Calculated properties

When a (0 0 1)-oriented surface of LaPtGa2 (Cmcm, #63) (film 8.6 angstroms in thickness) is calculated with PBEsol, the surface energy is 1.32 J/m2. When a two-dimensional crystal of YZnPS (R-3m, #166) (layer number N = 1) is calculated with r²SCAN+D3(BJ), the electron affinity is 5.02 eV. We ran PBEsol on the (100) surface of Mg2Cd2ZnS5 (Imm2) (4.0 Å film) and found that its electron affinity is 3.59 eV. When Sr3BeN2O (P4/mmm, #123) is calculated with HISS, the calculated smallest direct gap is 2.681 eV and the hole mass (harmonic mean over directions) is 0.725 m_e. When a Ba dopant on a La site in double perovskite NaLa2RuO6 (substitution level 1/8) is calculated with r²SCAN+D3(BJ) (remark: not the ground state), the net spin moment of the cell is 11 μB and the largest spin moment on one atom is 1.681 μB. When Zr2TiS4Se2 (Cm, #8) is calculated with PET-OMat-S+D3(BJ) (machine-learned potential), the formation energy is -1.47 eV/atom. We ran HSE06+D3(BJ) on RhSe2O8 (C2/m, #12) and found that its largest spin moment on one atom is 0.737 μB. When the (110) surface of ZnO (I4/m) (11.6 Å film) is calculated with PBEsol, the calculated smallest direct gap is 1.405 eV. Experimentally, bulk ZnO (P63mc) has a band gap of 3.2 eV (300 K). When Cs2AgPbBr3Cl3 (Fmm2, #42) is calculated with PBEsol, the volume is 32.1 Å³/atom. We ran PBEsol on a Ca dopant on a Sr site in Sr2AuCu3Sn4 (C222, #21) (substitution level 1/6) and found that its substitution energy is 0.26 eV. When Mg15PdC8 (F-43m, #216) is calculated with PBEsol+SOC (remark: doubtful), the largest spin moment on one atom is 0.048 μB. We ran OFR2 on a Zr dopant on a Nb site in Hf2NbSb (P4/mmm, #123) (substitution level 1/8) and found that its substitution energy is 0.00 eV. We ran HSE06 on Sr2PdIn2 (C2/m, #12) (remark: doubtful: it includes the strain energy of another functional's geometry) and found that its formation energy is -0.61 eV/atom. We ran r²SCAN on a Pt dopant on a Fe site (next to 1 Al and 13 Fe) in Fe8Al (I4/mmm, #139) (substitution level 1/24) and found that its substitution energy is -0.82 eV. When Cl substituting for S (site 4 of 7) in HgZn7S7Te (Pm) (7.14% Cl) is calculated with PBEsol, the calculated widest gap near the Fermi level is 0.289 eV and the calculated gap between filled and empty levels is 0.000 eV. We ran HISS on a (10-10)-oriented surface of ZrNiAl-type LaPdSn (film 6.6 angstroms in thickness) (remark: doubtful) and found that its density of states within about 0.2 eV of the Fermi level is 0.551 states/eV per atom.